1. cubic CrFeCoSi (#216), neutral Cr vacancy, supercell size: 32 atoms, reference: pure elements: PW91 (remark: doubtful: it includes the strain energy of another functional's geometry) formation energy 0.13 eV